compound & space group & case & theory & remark & result \\
\hline
molybdenum & Im-3m, #229 & interstitial-interstitial C–O complex, 108-site supercell & DFT-r2SCAN & not checked against measurements; the interaction reaches far, so further shells and periodic images may matter & binding energy of the lowest-energy configuration found (positive = attractive) 0.466 eV \\
dissociation of surface-bound cyclo[CH$_{2}$CH$_{2}$CH$_{2}$CH$_{2}$CH$_{2}$] into cyclo[CH$_{2}$CH$_{2}$CH$_{2}$CH$_{2}$CH]* and H* on NiAl(100) terminated by Al & - & - & harmonic transition-state theory on RPBE//rev-vdW-DF2 & the reactant is unbound in this method, so this means little & log10 of the forward rate constant in s⁻¹ at 200 °C 2.2; log10 of the forward rate constant in s⁻¹ at 300 °C 3.8; log10 of the forward rate constant in s⁻¹ at 400 °C 5.0 \\
(V_O + H) near the interface of polar-oriented Al$_{0.25}$Ga$_{0.75}$N with overlying SiO$_{2}$ & - & 1.0 Å into the amorphous SiO2 from interface 1, the metal face, (0001), of Al0.25Ga0.75N against SiO2 & DFT-r2SCAN & one site in one model; this method missed its lab check & bond length Si-H (q = +1) 1.571 Å; harmonic-approximation Si-H stretch wavenumber ν̃ at q = +1 1718 cm-1; anharmonic Si–H stretching frequency, charge state +1 1649 cm-1; Si-D stretch frequency in the harmonic approximation, charge state +1 1236 cm-1; anharmonic Si-D stretching frequency, charge state +1 1200 cm-1 \\
amorphous In-Zn-O with In:Zn = 2:1 & - & O atom (of those within 4 Å) whose 1s level changes most at an O vacancy holding one H (charge +1) & HSE06 on r²SCAN geometries & such values missed their lab check; a learned potential made the glass; some sites aren't minima in HSE06; some sites include a lasting rearrangement of the glass & mean absolute nuclear quadrupole coupling constant C_Q of oxygen-17 across 24 sites 3.05 MHz; minimum absolute nuclear quadrupole coupling constant C_Q of oxygen-17 among 24 sites 0.61 MHz; maximum magnitude of the ¹⁷O quadrupolar coupling constant C_Q over 24 sites 5.77 MHz; 1σ width of the distribution of oxygen-17 quadrupolar coupling (C_Q) magnitudes over 24 sites 1.41 MHz; size of the quadrupole coupling C_Q of ¹⁷O, mean over the 6 sites where it's bonded to 3 In 4.72 MHz; average absolute ¹⁷O quadrupole coupling constant C_Q for the 6 sites where O is bonded to 3 In and 1 Zn 2.27 MHz \\
amorphous In-Zn oxide (In:Zn = 1:3) & - & Zn atom (bonded to 4 O; 3.38 Å from the defect) at an O vacancy holding one H (charge -1; as H on metal; the missing O was bonded to 2 In and 1 Zn; nearest metals Zn at 1.9 Å, In at 2.1 Å, In at 2.2 Å, Zn at 2.6 Å and Zn at 2.9 Å) & HSE06 on r²SCAN geometries & such values missed their lab check; a learned potential made the glass; it may ionize in a larger cell; metals trap two of the electrons, and in HSE06 such forms are almost never as stable as charge +1 & electric quadrupole interaction constant C_Q(⁶⁷Zn) 48.6 MHz \\
Langmuir–Hinshelwood step RhCl(PF3)2* + B* → Rh(PF3)2* + BCl* on the (111) surface of Rh precovered with 23.5 B per nm² & - & supercell area of 1.57 nm² & r²SCAN+rVV10//rev-vdW-DF2 & the same calculation in rev-vdW-DF2 missed its lab check on clean surfaces' barriers; the surface itself rearranges; a bond is so stretched that an adsorbate may be little more than its pieces; the layer rearranges into a higher form than its reference, and a lower one may exist; it may split as it lands; the layer has a lower arrangement that the search missed; the barrier may be far too high, as the path may not begin at the reactant's lowest pose; the search may have missed a lower arrangement of the layer; the slab's lower magnetic state isn't used & activation barrier from reactants adsorbed at infinite separation 1.26 eV \\
zinc-blende Si$_{0.5}$Ge$_{0.5}$ & - & substitutional Mn on the Si site, an ordered alloy, charge 0, spin 3/2, about C3v symmetry, nucleus: Ge with 3 Si at 2.38 Å and 1 Mn at 2.45 Å, 2.45 Å from the atom with the most spin & PBEsol on HSE06 geometries & may be spin-contaminated; sensitive to the k-mesh; rough, as it's sensitive to the k-mesh; the isotropic part lacks core polarization & isotropic component of the germanium-73 hyperfine tensor 4.78 MHz; anisotropic ⁷³Ge hyperfine coupling constant b (A∥ = a + 2b) -0.65 MHz \\
zinc telluride & F-43m, #216 & cleavage along the (110) plane, cut between atomic planes 2.16 Å apart, with Zn and Te outermost on both sides & DFT-r2SCAN & - & tensile stress across the cleavage plane when rigidly opened by 1.4 Å 4.66 GPa; tensile stress across the cleavage plane when rigidly opened by 1.9 Å 2.41 GPa; tensile stress across the cleavage plane when rigidly opened by 2.6 Å 0.90 GPa; tensile stress across the cleavage plane when rigidly opened by 3.6 Å 0.16 GPa \\
Si-O acid hydrolysis of Si(OH)$_{3}$-OH by H$_{3}$O⁺(aq) & - & 4 further explicit waters, etchant at 1 mol/L, associative path & ωB97M-V/C-PCM//B3LYP-D4 & this method missed its lab check; in ωB97M-V/SMD it lies below a neighboring minimum, so is no barrier from that side; probably too high, as the hydronium must stay beside the bond & Gibbs free energy of the first transition state (Si-O bond formation and H transfer) relative to the separated reactants at 25 °C 57.4 kJ/mol \\
O vacancy plus F close to the interface between monoclinic-phase HfO$_{2}$(001) and amorphous SiO$_{2}$ & - & 0.5 Å into the monoclinic HfO2 from interface 2 & TASK & one site in one model; one charge is only metastable; includes a wider rearrangement of the stack; the same calculation in HSE06 missed its lab check & defect level (-2/-3) measured from the valence band edge of monoclinic HfO$_{2}$ 5.85 eV \\
Ti3SiC2 & P63/mmc & O migration by the interstitial mechanism, at rest O takes a site of C and pushes that atom out, in the slowest direction, along [001] & r²SCAN + harmonic transition-state theory & not checked against measurements; the lowest interstitial has a host atom off its site, which may take a high barrier to reach; most of the impurity would be trapped at vacancies, so a measured diffusivity would be lower; reaching this path from the most stable site may cost more & common logarithm of the diffusion constant in m² s⁻¹ at 100 °C -76.9; common logarithm of the diffusion constant in m² s⁻¹ at 400 °C -45.1; common logarithm of the diffusion constant in m² s⁻¹ at 800 °C -30.5; diffusion E$_{a}$ (local Arrhenius slope, 400 °C) 5.27 eV; log10 of the diffusion pre-exponential factor D$_{0}$ (m²/s) at 400 °C -5.7 \\
MgAl$_{2}$O$_{4}$ (amorphous) & - & reaction Mg-O + HF → Mg-F + H-O of one molecule with one Mg-O bond, at one 1.96 Å bond picked for a low transition state, with the attacked Mg bonded to 5 O, and the leaving O to 2 Al and 1 Mg at angles of 109° and 133° to the bond & transition-state theory on r²SCAN+rVV10 & not checked against measurements; a learned potential made the glass; other bonds change too; includes the molecule's move from another atom, where it may react more easily; rough, as the saddle's unstable mode wasn't resolved; the attacked bond doesn't fully break; no tunnelling or back reaction & log10 of the pre-exponential factor in s⁻¹ at 25 °C, including the zero-point contribution 13.3; log10 of the pre-exponential factor in s⁻¹ at 400 °C, including the zero-point contribution 12.9; log10 of the pre-exponential factor in s⁻¹ at 900 °C, including the zero-point contribution 12.8 \\
IrO(EtCp) adsorbed on Ir(100) & - & - & rev-vdW-DF2 & an adsorbate's ring lies on the surface, and has nearly left its metal & net atoms-in-molecules (AIM) charge of the adsorbate -0.19 e; adsorption-induced work function change at a coverage of one adsorbate per 1.19 nm² -0.65 eV; upper end of the adsorbate's harmonic vibrational spectrum 3038 cm-1 \\
α-cristobalite SiO2(101) with 4.9 single silanols per nm² & - & band of the Si-O stretch of OH bonded to Hf and Si (one mode per cell) at the reacting site after the step Hf-O-H* + ZnEt2 → Hf-O-ZnEt* + C2H6 (earlier: HfCl4 binds at O-H and loses Cl as HCl, then H2O replaces the grafted group's Cl with OH, releasing HCl (three times)), 1.6 nm² cell & DFT-PBEsol & not checked against measurements; another conformer than in r2SCAN+rVV10; the product may have lower forms & integrated IR absorption intensity per cell, polarised along the surface normal 32 km/mol \\
the aqueous equilibrium [Au(HSO4)(H2O)] ⇌ [Au(SO4)(H2O)]⁻ + H⁺ & - & ligand, in any protonation state: sulfate & r²SCAN-D4/SMD//B3LYP-D4 with 12 explicit outer waters & the same calculation in ωB97M-V/SMD missed its lab check; the method's mean absolute error on like measurements is 2.6 log units; a species often fell apart among outer waters & acid dissociation exponent at 25 °C -3.7 \\
the reaction Ta(Cp)* → Ta* + (Cp)* on Si-terminated TaSi2(10-12) precovered with 15.7 Si per nm² & - & 1.53 nm² cell & harmonic transition-state theory on r²SCAN+rVV10//rev-vdW-DF2 & the same calculation in rev-vdW-DF2 missed its lab check on clean surfaces' barriers; the surface itself rearranges; the layer rearranges into a lower form than its reference; an adsorbed state may be short-lived; the layer has a lower arrangement that the search missed; the layer is metastable; DFT didn't follow the whole path & log10 of the site-normalized backward rate constant in s⁻¹ at unit coverages, 300 °C -6.7 \\